PBEsol+D3(BJ) predicts that In3Ga2AlN6 (space group Cm) has a me* of 0.09 m_e.
GW (G0W0@PBE) gives BiCs3 (space group Fm-3m, cubic) (under an applied pressure of 2 GPa) a computed energy band gap of 1.6 eV. As measured, BiCs3 (phase not stated) at ambient pressure has a band gap of 0.5 eV.
DFT-HSE06 gives InZnBiS4 (space group I-4) (at 0.5 GPa) a computed smallest valence-to-conduction band gap at the same k-point of 2.613 eV.
optB88-vdW predicts that ordered AlP0.5Sb0.5 (space group P3m1, trigonal) (remark: without LO-TO splitting) has a highest phonon wavenumber at q = 0 (without LO–TO splitting) of 403 1/cm.